An As atom occupying a C lattice site (next to 3 Nb and 1 Si) in NbMo2SiC4 (P3m1, no. 156) (1 out of 16) was studied in r2SCAN, where its substitution energy equals 1.10 eV.
Within PET-OMat-S (machine-learned potential), MgAg2Zn (P4/mmm, no. 123) is found to have a bulk modulus B of 71 GPa.
Within PBEsol, Hf2ZrRu3Co3Al3 (Imm2) is found to have a bulk modulus B of 201 GPa.
Within sX-LDA, an isolated sheet of Mg2Al2S3Te2 (P-3m1, no. 164) (2 layers thick) is found to have an electron affinity of 3.17 eV.
A Cu atom occupying a Fe lattice site in WFePd6 (P4/mmm, no. 123) (1 out of 4) was studied in HSE06, where its cell spin magnetic moment equals 14.02 μB and its maximum local spin moment equals 3.911 μB.
Within MS-B86bl, a TiTaNbIr(110) slab (F-43m, no. 216) (13.4 Å thick) is found to have a work function φ of 4.27 eV.
LaTi2FeO6 (R3, no. 146) was studied in PBEsol, where its average DOS within approximately ±0.4 eV of the Fermi level equals 0.536 states/eV per atom, its spin polarisation near the Fermi level equals -74.40 % and its maximum local spin moment equals 3.409 μB.
V2MoGe6 (C222, no. 21) was studied in BLYP (remark: doubtful: it includes the strain energy of another functional's geometry), where its E_form equals 0.24 eV/atom.